DFT results

compound & symmetry & system & functional & remark & result & experiment \\
\hline
Lu6MoO12 & R-3 & on the lattice of Sc6MoO12 & HSE06 & - & mean distance to the nearest neighbour 1.997 Å; mean distance from the Lu site to its 6 nearest neighbours 2.159 Å & - \\
Ti5Cu6Al & Immm & - & r2SCAN & - & bulk modulus 140 GPa & - \\
CdBi2S4 & R-3m & - & rev-vdW-DF2 & - & mean electron mass 0.21 m_e & - \\
MnRh2Pb4 & P4/mmm & - & MACE-MPA-0 (machine-learned potential) & not the ground state & bulk modulus 70 GPa & - \\
MoSi2 & Pnma & - & HSE06 & doubtful: it includes the strain energy of another functional's geometry & energy of formation -0.53 eV/atom & MoSi2 (I4/mmm): formation enthalpy = -131.9 kJ/mol (298 K) \\
CaLaY2Te4 & P2/m & +1.6% uniaxial strain along [001], other dimensions held & r2SCAN & - & calculated band gap 0.00 eV & - \\
ScAl3N4 & R3m & -1.5% biaxial strain in the (11-20) plane & r2SCAN & - & volume 11.2 Å³/atom & - \\
U2Ni3Al & P6_3/mmc & +2.4% uniaxial strain along [11-20] & SevenNet-0 (machine-learned potential) & - & volume 15.2 Å³/atom & - \\
ZrW3CrN5 & R3m & - & r2SCAN & - & energy of formation -0.45 eV/atom & - \\
C14H8S2 & P21/c & at 4 GPa & r2SCAN+D3(BJ) & - & calculated band gap 2.28 eV & - \\
Zr3PtPdNiAl3 & P-62c & - & HSE06 & - & density of states within about 0.4 eV of the Fermi level 0.283 states/eV per atom & - \\
In5C3As & P6_3mc & - & HSE06 & - & calculated band gap 0.00 eV & - \\